PET-OMat-S (machine-learned potential) predicts that neutral hydrogen at an interstitial site in Hf4Nb2Al3C3 (space group #15) (24-site supercell, all Δμ = 0 relative to the elemental phases) has a formation energy of -0.4 eV.
r2SCAN gives a neutral S vacancy in W3MoS2Te6 (space group Pmm2) (24-atom cell, from the pure elements) (remark: doubtful: it includes the strain energy of another functional's geometry) a formation energy of 3.6 eV.
PBEsol predicts that a neutral barium vacancy in NaBaHgBi (space group #216) (32-site supercell, all Δμ = 0 relative to the elemental phases) has a formation energy of 3.0 eV.
BEEF-vdW gives a neutral Cl vacancy (site 3 of 3) in TlZnCl3 (space group Cc) (30-atom cell, from the pure elements) (remark: doubtful: it includes the strain energy of another functional's geometry) a formation energy of 3.5 eV.
WC predicts that a neutral Pb vacancy in Pb2SnSe2Te (space group P-3m1) (24-atom cell, from the pure elements) (remark: doubtful: it includes the strain energy of another functional's geometry) has a formation energy of 1.5 eV.
PBEsol gives a neutral barium vacancy (site 2 of 2) in Ba6NO3F2 (space group #12) (36-site supercell, all Δμ = 0 relative to the elemental phases) a formation energy of 1.0 eV.
PET-OMat-S (machine-learned potential) gives neutral antisite silver on the aluminum sublattice (site 3 of 6) in NiAgCu2Al6 (space group #8) (30-site supercell, all Δμ = 0 relative to the elemental phases) a formation energy of 0.2 eV.
SCAN gives neutral oxygen at an interstitial site in Sn4GeTe5 (space group #12) (30-site supercell, all Δμ = 0 relative to the elemental phases) (remark: doubtful: it includes the strain energy of another functional's geometry) a formation energy of -1.3 eV.
SOGGA11 predicts that neutral interstitial scandium in Sc2NiIn (space group #123) (32-site supercell, all Δμ = 0 relative to the elemental phases) (remark: doubtful: it includes the strain energy of another functional's geometry) has a formation energy of 4.8 eV.
PBEsol gives a neutral Hf-on-Ti antisite (site 1 of 4) in HfTi9Ge6 (space group P312) (32-atom cell, from the pure elements) a formation energy of -0.1 eV.
PBEsol predicts that a neutral potassium vacancy (next to 2 F and 4 H) in K4H3F (space group #139) (32-site supercell, all Δμ = 0 relative to the elemental phases) has a formation energy of 3.1 eV.
PBEsol predicts that a neutral Co vacancy (next to 4 Co, 1 Ir and 7 Ni) in IrCo6Ni5 (space group Cmmm) (36-atom cell, from the pure elements) has a formation energy of 1.7 eV.
r2SCAN+D3(BJ) predicts that neutral interstitial gallium in In5GaP2Sb4 (space group #25) (24-site supercell, all Δμ = 0 relative to the elemental phases) (remark: doubtful) has a formation energy of 1.6 eV.
r2SCAN+SOC gives a neutral tellurium vacancy (next to 4 Zr) in a sheet of zirconium tritelluride (ZrTe3) (Te-rich limit, 32-atom supercell) (remark: doubtful: it includes the strain energy of another functional's geometry) a formation energy of 1.8 eV.
PBEsol predicts that neutral antisite yttrium on the scandium sublattice (site 1 of 3) in YScN2 (space group #5) (36-site supercell, all Δμ = 0 relative to the elemental phases) has a formation energy of 0.5 eV.
PET-OMat-S (machine-learned potential) predicts that a neutral potassium vacancy (site 2 of 2) in ferroelectric alpha-potassium tetrabromozincate (space group #4) (28-site supercell, all Δμ = 0 relative to the elemental phases) has a formation energy of 3.7 eV.